Calculated properties

Q: What does LAK on r2SCAN geometries give for an O atom (bonded to 3 Ga; 3.24 Å from the defect) at interstitial H (charge -1; as a hydroxyl; nearest metals Zn at 2.3 Å, Ga at 2.3 Å, Ga at 2.4 Å, Ga at 2.7 Å and Ga at 3.0 Å) in amorphous GaZnO_x (Ga/Zn = 5/1) (remark: such values missed their lab check; a learned potential made the glass; metals trap two of the electrons; includes a lasting rearrangement of the glass)?
A: The quadrupole coupling C_Q of ¹⁷O is 3.93 MHz.

Task: estimate the r2SCAN with semicore states result for an O atom (bonded to 1 In and 2 Ga at 1.87 to 2.13 Å) in amorphous InGaO_x (In/Ga = 1/5) (pristine structure from quench run 8) (remark: such values missed their lab check; a learned potential made the glass).
Answer: quadrupole coupling C_Q of ¹⁷O 5.33 MHz